Simulation summary

Mg13Ag2 (P-1), copper on the silver site, 1/6 substitution
functional: r2SCAN
DOS within ~0.4 eV of E_F: 0.334 states/eV per atom

RuPtAgAl (F-43m), neutral ruthenium-on-platinum antisite defect, calculated in a cell of 32 atoms
functional: HLE17
DOS within ~0.4 eV of E_F: 0.876 states/eV per atom

SrCu2O3 (Pmmn), arsenic on the oxygen site (6-fold site), 1/24 substitution
functional: HSE06
DOS within ~0.4 eV of E_F: 0.219 states/eV per atom

La6IrCo (P-1)
functional: r2SCAN
DOS within ~0.4 eV of E_F: 1.067 states/eV per atom

SrY3Pd4 (Cm)
functional: r2SCAN
DOS within ~0.4 eV of E_F: 0.603 states/eV per atom
mixing energy relative to YPd and SrPd in the Cmcm structure: 43.05 meV atom⁻¹

MgScPd6 (P4/mmm), neutral Mg vacancy, 32-atom cell
functional: BEEF-vdW
DOS within ~0.4 eV of E_F: 0.846 states/eV per atom

VMoO5 (P4/n), tantalum on the molybdenum site, 1/4 substitution
functional: OFR2
DOS within ~0.4 eV of E_F: 0.151 states/eV per atom
spin polarization ratio near the Fermi energy: 61.47 %
net spin magnetisation per cell: 2.962 Bohr magnetons
maximum atom-resolved spin moment: 0.638 Bohr magnetons

LaPdP (P63/mmc), zinc on the palladium site, 1/8 substitution
functional: r2SCAN-L
remark: doubtful
DOS within ~0.4 eV of E_F: 0.500 states/eV per atom